DFT results

formula, case, theory, remark, ¹⁷O QCC (C_Q) [MHz], asymmetry η_Q of the quadrupole coupling tensor
amorphous InGaZnO4, "O atom (bonded to 2 In and 2 Zn; 2.90 Å from the defect) at an O vacancy holding one H (charge +1; as H on metal; the missing O was bonded to 2 In, 1 Ga and 1 Zn; nearest metals Ga at 2.0 Å, In at 2.3 Å, Zn at 2.3 Å, In at 2.4 Å and Zn at 3.3 Å)", r²SCAN, such values missed their lab check; a learned potential made the glass, 2.35, 0.88